First-principles data

1. VOSe in P3m1: r2SCAN+rVV10 imaginary part of the interband dielectric function at 3 eV 7.4, imaginary part of the interband dielectric function at 5 eV 9.0
2. 1T-chromium ditelluride in P-3m1: r2SCAN+rVV10 imaginary part of the interband dielectric function at 3 eV 9.2, imaginary part of the interband dielectric function at 5 eV 6.9